First-principles data

Within harmonic transition-state theory on rev-vdW-DF2, the reaction SiH3Cl* → SiH2Cl* + H* on Si-terminated MnP-type RhSi(011) (axes b < a < c) (remark: this method missed its lab check on barriers) is found to have a log10 k_fwd (s⁻¹) at 200 °C of 10.7, a log10 k_fwd (s⁻¹) at 300 °C of 11.1, a log10 k_fwd (s⁻¹) at 400 °C of 11.3, a log₁₀(k_−1/s⁻¹), reverse step, per site with θ = 1 for each reacting adsorbate, T = 300 °C of 2.4 and a log10 of the reactive sticking probability at 300 °C of -0.2. the CFC(O)CCO* fragmentation step giving CFCO* + CCO* on an Cu(111) slab was studied in harmonic transition-state theory on optB88-vdW//rev-vdW-DF2 (remark: the same calculation in rev-vdW-DF2 missed its lab check on barriers), where its log10 k_fwd (s⁻¹) at 200 °C equals 7.3, its log10 k_fwd (s⁻¹) at 300 °C equals 8.3, its log10 k_fwd (s⁻¹) at 400 °C equals 9.1 and its log₁₀(k_−1/s⁻¹), reverse step, per site with θ = 1 for each reacting adsorbate, T = 300 °C equals 9.0. the reaction CH2C(CH2)OH* → CH2C(CH)OH* + H* on Ir(111) was studied in harmonic transition-state theory on r2SCAN+rVV10//rev-vdW-DF2 (remark: the same calculation in rev-vdW-DF2 missed its lab check on barriers), where its log10 k_fwd (s⁻¹) at 200 °C equals 8.1, its log10 k_fwd (s⁻¹) at 300 °C equals 8.9, its log10 k_fwd (s⁻¹) at 400 °C equals 9.5 and its log₁₀(k_−1/s⁻¹), reverse step, per site with θ = 1 for each reacting adsorbate, T = 300 °C equals 6.9. Within harmonic transition-state theory on r2SCAN+rVV10//rev-vdW-DF2, the dissociation of adsorbed CH2OH into adsorbed CHOH and H on Co(0001) (remark: the same calculation in rev-vdW-DF2 missed its lab check on barriers) is found to have a log10 k_fwd (s⁻¹) at 200 °C of 8.3, a log10 k_fwd (s⁻¹) at 300 °C of 9.2, a log10 k_fwd (s⁻¹) at 400 °C of 9.8 and a log₁₀(k_−1/s⁻¹), reverse step, per site with θ = 1 for each reacting adsorbate, T = 300 °C of 7.6. the reaction of adsorbed NH3 with adsorbed I to form adsorbed NH2 and HI on the Si-terminated (210) surface of TiSi (lattice constants b < c < a) was studied in harmonic transition-state theory on r2SCAN+rVV10//rev-vdW-DF2 (remark: the same calculation in rev-vdW-DF2 missed its lab check on barriers; a lower minimum lies just before the saddle), where its log10(kf/s⁻¹) at 200 °C, per site at unit coverages equals -4.8, its log10(kf/s⁻¹) at 300 °C, per site at unit coverages equals -1.7 and its log10(kf/s⁻¹) at 400 °C, per site at unit coverages equals 0.5. Within harmonic transition-state theory on optB88-vdW//rev-vdW-DF2, the reaction Al(N(CH3)2)2(Me-amd)* → Al(N(CH3)2)2* + Me-amd* on Al-terminated RuAl(100) (Me-amd: N,N'-dimethylacetamidinate) (remark: the same calculation in rev-vdW-DF2 missed its lab check on barriers; the saddle is mainly another motion than the bond's breaking) is found to have a log10 k_fwd (s⁻¹) at 200 °C of 6.1, a log10 k_fwd (s⁻¹) at 300 °C of 7.6, a log10 k_fwd (s⁻¹) at 400 °C of 8.5, a log₁₀(k_−1/s⁻¹), reverse step, per site with θ = 1 for each reacting adsorbate, T = 300 °C of 3.8 and a log10 of the reactive sticking probability at 300 °C of 0.0. Within harmonic transition-state theory on optB88-vdW//rev-vdW-DF2, the reaction Rh(EtCp)* + O* → Rh* + cyclo[C(CH2CH3)(O)CHCHCHCH]* on Rh(111) (remark: the same calculation in rev-vdW-DF2 missed its lab check on barriers; the saddle is only one stage's, and another may be higher; a much lower path may exist; DFT didn't follow the whole path) is found to have a log10(kf/s⁻¹) at 200 °C, per site at unit coverages of -6.9, a log10(kf/s⁻¹) at 300 °C, per site at unit coverages of -3.6, a log10(kf/s⁻¹) at 400 °C, per site at unit coverages of -1.3 and a log₁₀(k_−1/s⁻¹), reverse step, per site with θ = 1 for each reacting adsorbate, T = 300 °C of 8.2. Within harmonic transition-state theory on rev-vdW-DF2, SiBr3I(ads) → SiBr2I(ads) + Br(ads) on Si-terminated NbSi2(10-12) (remark: this method missed its lab check on barriers; only an estimate, as no saddle converged) is found to have a log10 k_fwd (s⁻¹) at 200 °C of 8.7, a log10 k_fwd (s⁻¹) at 300 °C of 9.4, a log10 k_fwd (s⁻¹) at 400 °C of 9.9, a log₁₀(k_−1/s⁻¹), reverse step, per site with θ = 1 for each reacting adsorbate, T = 300 °C of -4.5 and a log10 of the reactive sticking probability at 300 °C of -2.1.